With r2SCAN, we obtain for ordered Hf0.5Zr0.5O2 (space group #12) (C2/m chemical order, 75% hetero-pairs) an energy relative to the C2/m order with 25% unlike pairs of -1.754 meV/atom.